Computed values

According to DFT (r2SCAN), Ta2Mn (I4/mmm) has a volume of 15.5 Å³ per atom. At the PET-OMat-S+D3(BJ) (machine-learned potential) level, SeBr3 (Cm) shows a volume of 31.4 Å³ per atom. According to DFT (r2SCAN), Ta11Cr (Cmmm) (at 16 GPa) has a volume of 16.4 Å³ per atom. According to DFT (PBEsol), TaTi3 (I4/mmm) has a volume of 16.9 Å³ per atom. According to DFT (PBEsol), MnIr2Zn (R-3m) has a volume of 13.3 Å³ per atom. At the DFT (LDA) level, Y2As (P4/nmm) shows a volume of 23.2 Å³ per atom. According to AM05, Ni6CuAgIn4 (I4/mmm) has a volume of 13.9 Å³ per atom. At the HSE06+D3 level, PN2F5 (P1) shows a volume of 16.4 Å³ per atom.